First-principles data

| compound | symmetry | case | functional | remark | longitudinal speed of sound in a polycrystal [km/s] | transverse speed of sound in a polycrystal [km/s] | elastic Debye temperature [K] |
|---|---|---|---|---|---|---|---|
| cubic Ti₆RuPd | Pm3̄ | - | MACE-MPA-0 (machine-learned potential) | doubtful: the cell is unstable against strain in DFT | 5.026 | 1.698 | 229.9 |
| cubic TiMnIrGe | F4̄3m | - | vdW-DF3-opt1 | - | 5.687 | 2.971 | 418.8 |
| cubic Pd₃Cd | Pm3̄m | - | PET-MAD-S 1.6 (machine-learned potential) | - | 4.109 | 1.792 | 240.0 |
| tetragonal FeRhPd₂ | P4/mmm | constrained to the FeRhNi₂ lattice | DFT (PBEsol) | - | 7.230 | 3.558 | 526.2 |
| cubic Mg₄Hf₄Cu₃AgCd₄ | P4̄3m | - | PET-MAD-S 1.6 (machine-learned potential) | - | 4.095 | 2.090 | 264.7 |
| PtMg7 | Fm-3m | - | SevenNet-l3i5 (machine-learned potential) | - | 4.518 | 1.945 | 240.9 |
| CrMn2Ir | Fm-3m | - | DFT (PBEsol) | doubtful: the cell is unstable against strain in DFT | 5.011 | 2.649 | 378.3 |
| cubic TaMo₂ | Fd3̄m | - | PET-OMat-S (machine-learned potential) | - | 4.853 | 1.988 | 259.6 |
| orthorhombic GaTaO₄ | Immm | - | DFT (PBEsol) | - | 6.490 | 3.395 | 509.9 |
| orthorhombic Cr₂Ni₂AgAu₃ | Fmmm | - | DFT (PBEsol) | - | 4.275 | 2.063 | 283.0 |
| cubic TaRuFeIn | F4̄3m | constrained to the TaRuFeAl lattice | MACE-MPA-0 (machine-learned potential) | - | 6.355 | 3.220 | 446.1 |
| cubic Zn₂SiSe₄ | Fd3̄m | - | DFT (PBEsol) | - | 4.409 | 2.055 | 250.6 |